Calculated properties

At the ωB97M-V/SMD//B3LYP-D4 with no outer waters level, the aqueous conversion of [Mg(SO4)(H2O)5] (octahedral, singlet, ligand bound by 1 sulfuryl O) to [Mg(SO4)(H2O)4] (trigonal bipyramidal, singlet, ligand bound by 1 sulfuryl O) (balanced by liquid water; ligand, in any protonation state: sulfate) (remark: not checked against measurements) shows a ΔG° at 25 °C of 17.3 kJ/mol.